Simulation summary

Ta3NbSb4O4 [P1]
functional: MACE-MPA-0 (machine-learned potential)
B<sub>0</sub>: 81 GPa